r2SCAN ΔSCF on r2SCAN+rVV10 geometries gives a surface O atom (bonded to 3 Zn, and to In of the adsorbate; level with the adsorbate-free surface's top heavy atom) beside the adsorbed product of the step O-H* + InCp → O-In* + CpH on hydroxylated wurtzite ZnO(0001), with 5.6 bridging OH per nm² (coverage 0.92 per nm²) (remark: its lab check passed, but had no case like this; the slab has an unscreened polarization field; the product may have lower forms) a relaxation contribution to the O 1s chemical shift with respect to the substrate peak of -0.37 eV.